DFT results

| crystal | case | theory | remark | E_th (thermochemical, 0 K) [eV] |
|---|---|---|---|---|
| dissociative electron capture by gaseous Pd(PF₃)₂ to form the Pd(PF₃)⁻ anion and neutral PF₃ | - | B2GP-PLYP-D3(BJ)//ωB97X-D3(BJ) | not checked against measurements | 0.65 |
| gas-phase dissociative electron attachment e⁻ + C6H5Cl → Ph⁻ + Cl | parent molecule: chlorobenzene | r²SCAN-D4//ωB97X-D3(BJ) | not checked against measurements | 3.16 |
| gas-phase dissociative ionization e⁻ + SeH(vinyl) → Se(vinyl)⁺ (rearranged) + H + 2 e⁻ | - | r²SCAN-D4//ωB97X-D3(BJ) | not checked against measurements; a ground state's spin is unsure | 11.51 |
| the gas-phase dissociative electron attachment e⁻ + Ga(OEt)3 → Ga(OEt)2 + OEt⁻ | - | r²SCAN-D4//ωB97X-D3(BJ) | not checked against measurements | 1.95 |
| the gas-phase ion-pair formation e⁻ + Nb(OH) → Nb⁺ + OH⁻ + e⁻ | - | CCSD(T)//ωB97X-D3(BJ) | not checked against measurements; an atom's spin-orbit lowering may be too small | 9.77 |
| gas-phase DI process e⁻ + SiF₂(NH₂) → 2e⁻ + SiF₂⁺ + NH₂ | - | CCSD(T)//ωB97X-D3(BJ) | not checked against measurements | 13.29 |
| the gas-phase dissociative ionization e⁻ + BiH3 → BiH2 + H⁺ + 2 e⁻ | - | r²SCAN-D4//ωB97X-D3(BJ) | not checked against measurements | 16.04 |
| gas-phase dissociative ionization e⁻ + Nb(NtBu)(OH) → Nb(NtBu)⁺ + OH + 2 e⁻ | - | ωB97M-V//ωB97X-D3(BJ) | not checked against measurements; a ground state's spin is unsure | 11.14 |
| dissociative electron ionisation of an isolated MoHF₃ molecule giving neutral MoF₃, H⁺ and 2 outgoing electrons | - | CCSD(T)//ωB97X-D3(BJ) | not checked against measurements | 16.03 |
| the gas-phase dissociative electron attachment e⁻ + Rh(acac)(CO) → Rh(acac)⁻ + CO | acac: acetylacetonato | r²SCAN-D4//ωB97X-D3(BJ) | not checked against measurements; a ground state's spin is unsure | 1.95 |
| reaction AlH₂(NH₂)(g) + e⁻ → AlH(NH₂)⁻(g) + H(g) | - | ωB97M-V//ωB97X-D3(BJ) | not checked against measurements | 2.70 |
| gas-phase dissociative ionization e⁻ + SiMe(CF3) → SiMe + CF3⁺ + 2 e⁻ | - | PBE0-D3(BJ)//ωB97X-D3(BJ) | not checked against measurements | 12.02 |